Calculated properties

rSCAN run on HfTaC2 [R-3m], neutral Ta-on-Hf antisite, 28-atom cell, from the pure elements (remark: doubtful: it includes the strain energy of another functional's geometry) finished: ΔEf = 1.06 eV
HSE12+SOC run on HgPF6Br [P1], sheet, 2 layers finished: computed minimum direct band gap = 1.492 eV